Calculated properties

compound; space group; method; density [g/cm³]; energy above competing phases [meV/atom]; cohesive energy [eV/atom]; states at Fermi level [per eV per atom]
Cu2HfSe4Zr; Fmm2; r2SCAN; 6.16; 487; 4.43; 0.47